First-principles data

crystal, symmetry, case, functional, result
half-Heusler MnIrSb, F-43m, (331) surface, r2SCAN, surface formation energy 1.3 J m⁻²
CuGaSi2P4, I-42m, -, r2SCAN, electronic dielectric permittivity ε_el (r2SCAN meta-GGA) 11.12
Sr₄RuO₆ (strontium ruthenium oxide), R-3c, -, r2SCAN, mass density 5.59 g cm⁻³; decomposition energy (negative if stable) -2 meV atom⁻¹; E_coh per atom 5.36 eV per atom
Mg-Ti-Hg compound Mg₈TiHg₇, R3m, (01-12)-oriented surface, RPBE, ΔE_H (RPBE) -0.13 eV
Ce₂Gd₄NiO₁₂ (cerium gadolinium nickel oxide), P-1, -, HSE06, calculated direct band gap 2.87 eV
Ti-Al-Bi compound Ti₅Al₃Bi, I4/mmm, -, r2SCAN, bulk modulus B 106 GPa
V₆O₁₁F, Amm2, -, r2SCAN, maximum local moment m_max 1.18 μ_B; saturation magnetization 0.46 T; absolute spin polarisation at the Fermi level 100 %; energy of the lowest non-ferromagnetic order relative to the ferromagnetic state 50 meV per magnetic atom
Cs₂₀RhAs₃S₁₆F₈, Amm2, -, HSEsol, atomic volume 35 A^3/atom
Na5IO6, C2/m, -, HSE06, calculated VBM–CBM gap 4.0 eV
MgSnI₄ (magnesium tin iodide), P2/m, -, r2SCAN, mass density 4.49 g cm⁻³; decomposition energy (negative if stable) 14 meV atom⁻¹; E_coh per atom 2.53 eV per atom
Cs₂NiAlMo₄O₁₆ (10-1), P-1, on: anion, r²SCAN+U, ΔE_H* (anion site) -1.86 eV
PbTiO4, Pca21, -, QSGW, calculated VBM–CBM gap 3.5 eV
Cd2Si2AsP3, C2, -, DD-RSH-CAM with spin-orbit coupling, calculated DD-RSH-CAM minimum direct gap minus fundamental gap 0.00 eV
Ba₃Nb₂O₆N, I4/mmm, -, r2SCAN, mass density 6.46 g cm⁻³; E_coh per atom 6.24 eV per atom; N(E_F) 0.18 per eV per atom
Pr₃Al₃V₂O₁₂ (praseodymium aluminum vanadium oxide), Ia-3d, -, r2SCAN, formation enthalpy -3.3 eV per atom
Y₂CI₂, R-3m, -, HSE06+D3, formation enthalpy -1.2 eV per atom